1. BaPbF$_{6}$ in R$\bar{3}$m: B3LYP theoretical minimum vertical band gap 5.492 eV
2. ordered Al$_{0.5}$In$_{0.5}$O in I4mm, uniaxial strain ε = +1% along [110]: HSE06 theoretical minimum vertical band gap 3.434 eV